Q: What does optB88-vdW//rev-vdW-DF2 give for the dissociation of adsorbed AlI3 into adsorbed AlI2 and I on Al/Ni-terminated NiAl(110) at a preadsorbed Ni coverage of 22.4 nm⁻² (0.94 nm² surface supercell) (remark: the same calculation in rev-vdW-DF2 missed its lab check on clean surfaces' barriers; no saddle was found on the path; a reactant or product has no intact minimum)?
A: The energy of the proposed path's top relative to the gas-phase reactant is -3.66 eV.

Q: What does harmonic transition-state theory on r²SCAN+rVV10//rev-vdW-DF2 give for the reaction Ru(hfac)2(CO)2* → Ru(hfac)2(CO)* + CO* on Ru(0001) precovered with 15.7 Zn per nm² (1.59 nm² cell, hfac: hexafluoroacetylacetonate) (remark: the same calculation in rev-vdW-DF2 missed its lab check on clean surfaces' barriers; may be too fast, as any rise to the separated fragments isn't counted)?
A: The log10 of the forward rate constant in s⁻¹ (200 °C) is -4.0, the log10 of the forward rate constant in s⁻¹ (300 °C) is -1.1, the log10 of the forward rate constant in s⁻¹ (400 °C) is 1.0 and the log10 of the reaction probability per collision from the gas (300 °C) is -14.4.